Computed values

Within the study of adsorption in BEEF-vdW (on RPBE's structures), the (0001) surface of ε-NiIn in P6/mmm (slab: large) is found to have a spread of the adsorption energy of H over BEEF-vdW's ensemble of 0.09 eV, a spread of the adsorption energy of S over BEEF-vdW's ensemble of 0.22 eV and a spread of the adsorption energy of H less that of S over BEEF-vdW's ensemble of 0.17 eV.
NaScHf2S6 in P-31m was studied in HSE, where its calculated band gap equals 2.3 eV.
Li21Pd16H21 in I4/mmm was studied in r²SCAN, where its bulk modulus equals 61 GPa.
Within r²SCAN, TiFe3Co8Si4 in Pm-3m is found to have a shear modulus of 122 GPa and a Young's modulus of 310 GPa.
Within r2SCAN+rVV10, Cs2AgSbTe4 in Fddd is found to have a shear modulus of 5.7 GPa and a Young's modulus of 14.8 GPa.
Within r²SCAN, PaCN in C2/m is found to have a density of 10.33 g/cm³, an energy above competing phases of 34 meV/atom, a cohesive energy of 7.44 eV/atom and a states at Fermi level of 0.36 per eV per atom.
Within HSE, Zn3(BO3)2 in R-3c is found to have an energy of formation of -1.9 eV per atom.
Within GGA-PBEsol, a (001)-oriented Ti2TcAl surface in Pmma is found to have a surface energy of 1.9 J/m².